RPBE run on single Zn adatom on clean TiC(100) (remark: the same calculation in r2SCAN+rVV10 missed its lab check on metal adatoms) finished: ΔE_ads from the free atom (negative = exothermic) = -0.045 eV
LC-ωPBE-D3(BJ)/SMD//B3LYP-D4 run on aqueous reaction of H3PO4 with GeF3-NHGe(OH)3 (a model cluster for the oxidised surface of germanium nitride) that breaks the Ge–N bond, 3 additional explicit water molecules, 1 M etchant, associative mechanism (remark: this method missed its lab check; the change with temperature is unreliable) finished: log10 of the Eyring rate constant per bond (s⁻¹) at 80 °C and 1 M etchant = 3.3, log10 of the Eyring rate constant per bond (s⁻¹) at 160 °C and 1 M etchant = 5.2
RPBE//r2SCAN+rVV10 run on initially bare Ge(100), with buckled dimers (p(2×2)), after adsorbing 6.3 I per nm², reaction 1/2 I2(g) → I(surface), 1.28 nm² cell (remark: r2SCAN+rVV10 missed its lab check on metals) finished: cumulative average reaction energy up to this coverage, starting from zero = -0.96 eV, mean reaction energy between 4.7 nm⁻² and this coverage = -0.63 eV
PBE0-D3(BJ) on r2SCAN+rVV10 geometries run on GeSe in the amorphous state, reaction Ge-Se + HCl → Ge-Cl + H-Se of one molecule with one Ge-Se bond, for one 2.55 Å Ge–Se bond chosen for its low-energy transition state, attacked Ge coordinated by 2 Se, leaving Se by 2 Ge, Ge–Se–Ge angle 107° (remark: not checked against measurements; a learned potential made the glass) finished: energy of the molecular precursor state relative to the gas-phase molecule plus the empty glass = 0.05 eV
rev-vdW-DF2 run on reaction MoO2(acac)2* → MoO2(CH3C(O)CC(CH3)O)(acac)* + H* on Mo(110) precovered with 4.6 NH per nm², 1.75 nm² cell, acac: acetylacetonate finished: transition-state C–H bond length for the bond being broken = 1.58 Å, rigid-slab imaginary frequency at the first-order saddle point, given as a positive number = 1109 cm^-1, q_Bader(ads) at the TS = -2.94 e, zero-point energy contribution to the forward activation barrier = -0.18 eV
PW6B95-D3(BJ)//ωB97X-D3(BJ) run on product complex formed when Ti(CH3CH(CH3)O)4 is protonolyzed by HCl in the gas phase to Ti(CH3CH(CH3)O)3Cl and CH3CH(CH3)OH, multiplicity = 1 (remark: not checked against measurements) finished: enthalpy relative to the separated reactants at 298 K = -73.3 kJ mol⁻¹
rev-vdW-DF2 run on Al(CH3)3Cl* + CoCl* → Al(CH3)2Cl* + Co(CH3)Cl* on Co(0001) (remark: this method missed its lab check; a bond is so stretched that an adsorbate may be little more than its pieces; the barrier may be far too high, as the path may not begin at the reactant's lowest pose; only an estimate, as no saddle converged; a reactant or product has no intact minimum) finished: activation energy Ea (reference: reactants adsorbed separately) = 0.49 eV
ωB97M-V/SMD//B3LYP-D4 with no outer waters run on [Te(C6H6O7)(OH)2(H2O)] in aqueous solution, distorted octahedral, singlet, ligand bound by 1 alcohol O and 2 carboxyl O, protonated at carboxyl O ×2; ligand, in any protonation state: citrate finished: intrinsic atomic orbital (IAO) charge of the Te atom = 2.12 e, q_IAO(cit) = -1.24 e, net IAO charge on the coordinated water molecule = 0.07 e, average intrinsic atomic orbital (IAO) charge per OH ligand = -0.47 e, IAO charge on the most positive H = 0.434 e
rev-vdW-DF2 run on bare Ag(111) surface, ordered monolayer of the sulfonic acid C18H38O3S (R-SO3H → RSO3* + ½ H2, R = octadecyl), packing density 3.47 molecules/nm², 1 per supercell finished: N_gauche in the tails = 0 per cell, average number of bonds formed with the substrate = 3 per molecule, mean bond length between adsorbate O and surface Ag = 2.37 Å
r²SCAN run on ruthenium (Ru) (#225), [11-2] shear on (111) at fixed hydrostatic p = 8 GPa, other σij relaxed, σ and ε taken with respect to the unsheared state at p finished: enthalpy of deformation (1.4% strain in shear) = 1.3 meV atom⁻¹, enthalpy of deformation (3.5% strain in shear) = 8.1 meV atom⁻¹, enthalpy of deformation (7% strain in shear) = 32.2 meV atom⁻¹
LDA run on bilayer of H-WSeTe (Te-W-Se from the bottom) on H-WSeTe (Se-W-Te from the bottom) sliding from AbA BcB to AbA CaC stacking, stacking notation starts at the bottom, capitals mark anions (remark: the same calculation in r2SCAN+rVV10 missed its lab check) finished: domain wall width w_shear (FK model) = 3.89 nm
r2SCAN molecular dynamics run on fluorinated monoclinic HfO2(-111), with 18.3 F per nm², after adding 3.1 HF per nm², one impact of a neutral 25 eV Ar atom, incident at 0° to the surface normal, trajectory 1.60 Å and 0.76 Å from two F atoms at depths of 2.5 Å and 3.6 Å below the top respectively, 0 K slab (remark: not checked against measurements; one trajectory, not a mean) finished: number of ruptured slab bonds left unhealed between the remaining atoms after relaxation = 0.00, number of bonds newly made in the slab between the atoms left, after relaxation = 1
PBEsol on HSE06 geometries run on wurtzite gallium nitride (#186), manganese incorporated on the gallium sublattice neighboring interstitial fluorine, charge +1, spin 1, about Cs symmetry, nucleus: Ga with 4 N at 1.93 to 1.98 Å, 3.23 Å from the atom with the most spin, mean of 2 alike (remark: may be spin-contaminated; the isotropic part lacks core polarization) finished: isotropic hf interaction constant a of ⁶⁹Ga = 22.0 MHz, anisotropic part (A∥ − a_iso)/2 of the ⁶⁹Ga hyperfine interaction = 1.26 MHz
rev-vdW-DF2//r2SCAN+rVV10 run on YF3(010) + 1 YF3 unit, reaction Y* + 3 F* + 2 Al(CH3)3(g) → YF(CH3)2(g) + 2 AlF(CH3)2(g) at the added Y atom (originally bonded to 6 F), 1.66 nm² slab cell (remark: r2SCAN+rVV10 missed its lab check on which materials etch) finished: overall reaction energy, normalised to the number of atoms removed = 4.17 eV
r²SCAN run on a-InGaZnO4 model prepared by cooling at 3 K/ps, O atom (bonded to 1 In and 2 Ga; to 2 In and 1 Ga without the defect; 2.87 Å from the defect) at an O vacancy holding two H (charge +2; as one H on metal and a hydroxyl; the missing O was bonded to 2 In and 2 Zn; nearest metals In at 2.1 Å, In at 2.1 Å, Zn at 2.2 Å, Zn at 2.5 Å and Ga at 3.4 Å) (remark: not checked against measurements; a learned potential made the glass; without the cell's charged background, about 0.2 eV higher per unit of positive charge; with the core hole its sign may differ) finished: initial-state O 1s core-level binding energy shift relative to the O average in the defect-free film = 0.01 eV, initial-state oxygen 1s core-electron binding energy minus that of the same atom without the defect = -0.01 eV
HSE06 run on cassiterite (tin dioxide), indium incorporated on the tin sublattice neighboring indium incorporated on the tin sublattice, charge 0, spin 1, about Cs symmetry, nucleus: O with 2 Sn at 2.16 to 2.18 Å and 1 In at 2.30 Å, 3.33 Å from the atom with the most spin finished: PAW-sphere p spin population of the atom = 0.712 electrons